Computed values

crystal; symmetry; system; method; remark; result; measured
Ga₆PdY; No. 123; -; DFT-r2SCAN; doubtful; DOS near EF (about ±0.2 eV) 0.255 states/eV per atom; -
Ca2AgCd; P4/mmm; -; DFT-r2SCAN; -; atomic volume 26.4 Å³/atom; -
Pt₄IrCo₅Gd₂; No. 71; -; MACE-MPA-0 (machine-learned potential); -; bulk elastic modulus 169 GPa; -
CdSnZn2Te4; C2/m; +3% biaxial strain in the (010) plane; DFT-HSE06; -; "DOS near EF (about ±0.2 eV) 0.124 states/eV per atom; E_strain 12.55 meV atom⁻¹; average in-plane normal stress (+ tensile, − compressive) 2.384 GPa"; -
Al₂GaPdLa; No. 44; -; DFT-r2SCAN; -; "λep 0.468; electronic mean free path at T = 300 K 6.351 nm"; -
AlTi₃CN MAX phase; No. 164; -; r2SCAN+SOC; -; DOS near EF (about ±0.4 eV) 0.397 states/eV per atom; -
Cu₄PtRh; No. 123; -; DFT-PBEsol; without LO-TO splitting; highest-frequency Γ mode without LO–TO splitting 258 1/cm; -
stannous selenide (SnSe); No. 186; -; r2SCAN+rVV10; -; enthalpy of formation -0.42 eV atom⁻¹; SnSe (Pnma): formation enthalpy = -88.7 kJ/mol (298.15 K)
Zn₂CaSSe₂; No. 119; -; PET-OMAD-S (machine-learned potential); without LO-TO splitting; highest-frequency Γ mode without LO–TO splitting 293 1/cm; -
ScHfSnN; P-3m1; -; DFT-r2SCAN; -; "ρab (phonon-limited, 300 K) 15.39 μΩ cm; phonon-limited resistivity along the c axis at 300 K 50.05 μΩ cm; λep 0.333; electronic mean free path at T = 300 K 8.499 nm"; -
ordered Sn₀.₇₅Ge₀.₂₅O; No. 1; -; MACE-MPA-0 (machine-learned potential); doubtful: it includes the strain energy of another functional's geometry; enthalpy of formation -1.37 eV atom⁻¹; -
Al2CO; R-3m; -; DFT-PBEsol; -; calculated lowest direct band-gap energy E_dir 0.605 eV; -